compound & symmetry & case & functional & remark & result \\
\hline
CoSSe & P3m1 & free-standing 2D crystal, 3 layers thick & r2SCAN+rVV10 & - & average nearest-neighbor distance 2.265 Å; thickness between the outermost atoms 12.88 Å; average layer-to-layer distance 5.178 Å \\
Rh-Pd-Bi compound RhPdBi$_4$ & P4/mmm & (101) slab, 15.4 Å thick film & r2SCAN & - & average nearest-neighbor distance 2.866 Å; extent of the slab's atomic coordinates along the surface normal 13.58 Å; shortest nearest-neighbor distance 2.812 Å \\
La-Bi compound La$_3$Bi$_7$ & - & slab cut parallel to the (010) plane, thickness ~13 Å, Sb replacing the outermost Bi atoms & PBEsol & - & average nearest-neighbor distance 3.361 Å; thickness between the outermost atoms 10.26 Å; nearest-neighbor distance between a substituted site and the rest of the film 3.432 Å \\
SSe$_2$SnTe$_3$W$_2$ & - & free-standing 2D crystal & r2SCAN & - & average nearest-neighbor distance 2.594 Å; thickness between the outermost atoms 4.044 Å; length of lattice vector a 3.414 Å; lattice parameter b 19.60 Å; mean S–neighbor distance (3 nearest neighbors) 2.550 Å; mean Te–neighbor distance (3 nearest neighbors) 2.865 Å \\
ZrCoNiZn & F-43m & (110) surface, 8.5 Å film & r2SCAN & - & average nearest-neighbor distance 2.506 Å; extent of the slab's atomic coordinates along the surface normal 6.553 Å; shortest nearest-neighbor distance 2.444 Å \\
LaScPd2Ga2 & - & (10-10) film, about 12 Å thick, with Zn for the outermost Ga & PBEsol & - & average nearest-neighbor distance 2.669 Å; thickness between the outermost atoms 10.29 Å; nearest-neighbor distance between a substituted site and the rest of the film 2.530 Å \\
Mg4PdAl & - & (100) film, about 10 Å thick, with Ag for the outermost Mg & PBEsol & - & average nearest-neighbor distance 2.636 Å; thickness between the outermost atoms 7.500 Å; nearest-neighbor distance between a substituted site and the rest of the film 2.590 Å \\
arsenopyrite-type RhSb$_2$ & - & (001) slab, 9.0 Å thick film & r2SCAN & - & average nearest-neighbor distance 2.567 Å; extent of the slab's atomic coordinates along the surface normal 7.062 Å; shortest nearest-neighbor distance 2.515 Å \\
WRb$_{2}$Br$_{6}$(1 1 1) surface & Fm-3m & 17.9 Å film & r2SCAN & - & average nearest-neighbor distance 2.781 Å; extent of the slab's atomic coordinates along the surface normal 15.08 Å; shortest nearest-neighbor distance 2.528 Å \\
lanthanum iron aluminum silicide (La$_3$FeAl$_3$Si$_2$) & P$\bar{6}$2m & (10$\bar{1}$0) slab, 6.1 Å thick film & r2SCAN & - & average nearest-neighbor distance 2.766 Å; extent of the slab's atomic coordinates along the surface normal 5.183 Å; shortest nearest-neighbor distance 2.654 Å \\
SrLa4Pt4 & I4/m & (100) surface, 4.8 Å film & r2SCAN & - & average nearest-neighbor distance 2.837 Å; extent of the slab's atomic coordinates along the surface normal 3.882 Å; shortest nearest-neighbor distance 2.816 Å \\
Co-Pd compound Co$_2$Pd & P$\bar{6}$2m & (10$\bar{1}$0) slab, 3.9 Å thick film & PBEsol & - & average nearest-neighbor distance 2.372 Å; extent of the slab's atomic coordinates along the surface normal 2.674 Å; shortest nearest-neighbor distance 2.165 Å \\
CdHg$_3$Se$_2$Te$_2$ & R3m & (11$\bar{2}$0) slab, 6.7 Å thick film & r2SCAN & - & average nearest-neighbor distance 2.688 Å; extent of the slab's atomic coordinates along the surface normal 5.118 Å; shortest nearest-neighbor distance 2.600 Å \\
chromium palladium carbide (Cr$_2$Pd$_2$C) & - & slab cut parallel to the (10$\bar{1}$1) plane, ~7 Å thick, indexed on the ordered crystal's axes, outermost Cr replaced by Mn & PBEsol & doubtful & average nearest-neighbor distance 2.196 Å; thickness between the outermost atoms 6.184 Å; nearest-neighbor distance between a substituted site and the rest of the film 1.930 Å \\
CoCu$_2$O$_2$Se$_2$Sr$_2$ & I4/mmm & (100) slab, 3.9 Å thick film & PBEsol & - & average nearest-neighbor distance 2.221 Å; extent of the slab's atomic coordinates along the surface normal 7.383 Å; shortest nearest-neighbor distance 1.941 Å \\
ordered AlP$_{0.8}$Sb$_{0.2}$ & I$\bar{4}$ & (100) slab, 8.8 Å thick film & HSE06 & - & average nearest-neighbor distance 2.379 Å; extent of the slab's atomic coordinates along the surface normal 7.354 Å; shortest nearest-neighbor distance 2.280 Å \\